crystal, functional, energy per unit interface area [J m-2]
ScB12/3C-SiC(110) metal-semiconductor junction, DFT-r2SCAN, 2.26